NaCs<sub>2</sub>Br<sub>3</sub> (P-3m1), (11-20) slab, 4.7 Å slab by DFT (PBEsol) → γ<sub>surf</sub> 0.13 J/m2
AlGa<sub>2</sub>In<sub>2</sub>As<sub>5</sub> (Cm) by DFT (PBEsol) → volume per atom 24.8 Å³/atom
CdPbTe<sub>2</sub> (Pmn2<sub>1</sub>), (100) slab, 4.6 Å slab by DFT (PBE) → γ<sub>surf</sub> 0.11 J/m2
NbVO<sub>4</sub> (I-4m2), (100) slab, 7.7 Å slab by DFT (PBEsol) → γ<sub>surf</sub> 0.77 J/m2